Simulation summary

When rhombohedral O12PbSnSr8 [R-3] (uniaxially strained by -1% along [11-20]) is calculated with r²SCAN, the lattice constant c is 12.14 Å, the density is 5.832 g/cm³, the mean distance to the nearest neighbour is 2.289 Å, the shortest distance from Sr to its first shell of neighbours is 2.480 Å, the longest distance from Sr to its first shell of neighbours is 2.951 Å and the mean transverse strain is 0.282 %. When cubic AgAlPtRh [F-43m] (P = 15 GPa) is calculated with GGA-PBEsol, the volume is 13.9 Å³/atom. When trigonal AuInNi2Sn4 [P-3m1] is calculated with HSE12, the volume is 20.4 Å³/atom. When B19 PtV (+3.6% strain along the [100] axis, no transverse cell relaxation) is calculated with MACE-MPA-0 (machine-learned potential), the energy relative to the unstrained cell is 20.12 meV/atom and the uniaxial stress, positive in tension is 11.84 GPa. We ran LAK on hexagonal FeP2W [P63/mmc] (remark: doubtful: the average over energy may be far from the value at the Fermi level itself, and can even change the other way) and found that its density of states within about 0.4 eV of the Fermi level is 0.656 states/eV per atom. We ran MACE-MPA-0 (machine-learned potential) on rhombohedral GaO3Sb [R3m] and found that its lowest optical phonon at the zone centre (negative if imaginary) is 167.0 cm⁻¹. We ran MACE-MPA-0 (machine-learned potential) on orthorhombic Ba4Ga3Ge [Pmm2] and found that its bulk modulus is 24 GPa. We ran r2SCAN+rVV10 on FePd3Au [Cmcm] and found that its magnetic moment is 0.84 μB/atom. We ran SOGGA on tetragonal CuGa3 [P42/mnm] and found that its volume is 16.7 Å³/atom. We ran r²SCAN on TaWCo6 [Pmm2] (+2% biaxial strain in the (001) plane) and found that its magnetic moment is 0.49 μB/atom. We ran PET-OMat-S (machine-learned potential) on monoclinic Cd3Hg2SSe3Te [Cm] and found that its bulk modulus is 42 GPa. We ran WC on rhombohedral CrLa2MgO6 [R-3] ((0001) plane strained biaxially by +0.8%) and found that its magnetic moment is 0.20 μB/atom. We ran RPA@PBEsol on tetragonal CoGeMn [I4mm] (remark: doubtful: it includes the strain energy of another functional's geometry) and found that its formation energy is 0.04 eV/atom. We ran GGA-PBEsol on ScGa [Pnma] and found that its formation energy is -0.64 eV/atom. We ran HSE on tetragonal La4O3 [I4/mmm] ((001) plane strained biaxially by -0.5%) and found that its density of states within about 0.2 eV of the Fermi level is 0.437 states/eV per atom. We ran vdW-DF-cx on tetragonal MoNb6Pd [I4/mmm] ((110) plane strained biaxially by -1.5%) and found that its calculated band gap is 0.00 eV. We ran r²SCAN on monoclinic Ba4MgSn4Sr3 [Pm] and found that its electron effective mass is 0.20 m_e. When orthorhombic CoRh2Ta [Ama2] (using the WRh2Co cell parameters) is calculated with HSE, the calculated band gap is 0.00 eV. We ran MACE-MPA-0+D3(BJ) (machine-learned potential) on rhombohedral I2Sr2Te [R-3m] and found that its formation energy is -1.93 eV/atom. We ran r²SCAN on monoclinic AsGa2In2N2Sb [C2] and found that its mean distance from the N site to its 4 nearest neighbours is 2.114 Å. When rhombohedral CuMg4Pd3 [R-3m] is calculated with GGA-PBEsol, the formation energy is -0.53 eV/atom. We ran GGA-PBEsol on Mg2ZnCoF8 [P-1] and found that its largest spin moment on one atom is 2.552 μB. We ran SevenNet-l3i5 (machine-learned potential) on tetragonal Ga2Tl [I4/mmm] and found that its formation energy is 0.06 eV/atom. When trigonal CoPdSn2 [P-3m1] is calculated with vdW-DF, the formation energy is -0.10 eV/atom.